DFT results

Compound  Symmetry  Functional  Result
Ga₂Te₃  Cc, monoclinic  G0W0@r²SCAN (with r²SCAN's spin-orbit coupling added)  minimum vertical band gap from one-shot GW with spin-orbit coupling 1.57 eV; smallest vertical gap minus band gap by single-shot GW including spin-orbit effects 0.14 eV
CrBa₂₄Si₇O₄₀  I4̄m2, tetragonal  r²SCAN0  calculated VBM–CBM gap 4.9 eV